DFT results

[DD-RSH-CAM with spin-orbit coupling] double perovskite strontium aluminum tantalate [Fm-3m]: calculated bandgap = 6.48 eV
[evGW0] Mg2ZnO3 [P-3m1]: calculated bandgap = 6.27 eV
[DFT-HSE06] SiAsN3 [P2_1]: calculated bandgap = 4.77 eV
[r2SCAN+U] SrFeTeO6 [C2]: calculated bandgap = 0.49 eV
[DD-r2SCANH with spin-orbit coupling] ordered Ge0.5Si0.5O2 [I-4]: calculated bandgap = 9.63 eV
[DFT-HSE06] NaMn3I8 [R-3m]: calculated bandgap = 0.00 eV
[DFT-HSE06] HgGaSbTe [R3m] (remark: without spin-orbit coupling): calculated bandgap = 0.22 eV
[DFT-r2SCAN] BaSrInSbO6 [F-43m]: calculated bandgap = 1.88 eV